1. ZrWS3Se in P3m1, No. 156, (0001)-plane biaxial strain: +2.4%: PBE+D3(BJ) calculated E_g 0.0 eV
2. ordered ZnS0.5Te0.5 in P3m1, No. 156: PBEsol calculated E_g 0.2 eV [experimental value: ZnS0.5Te0.5 (alloy): band gap = 2.36 eV]
3. La2YLuO6 in P21/c, +1% biaxial strain in the (001) plane: PBE calculated E_g 4.4 eV
4. Al8Cu3Pt in C222, No. 21, under biaxial strain of +1.5% in the (001) plane, other dimensions fixed: LDA calculated E_g 0.0 eV